According to DFT (r2SCAN), C1 Ga1 Nb3 (Pm3̄m) has a lattice mismatch strain on AlN(0001) (best symmetry-preserving match) of 2.6 %, a smallest commensurate supercell area on AlN(0001) with strain ≤ 2% of 226 Å², a misfit strain for the best simple symmetry-preserving match to AlN(0001) of 2.6 % and an in-plane strain for the best simple epitaxial match to (0001)-oriented AlN of 2.6 %.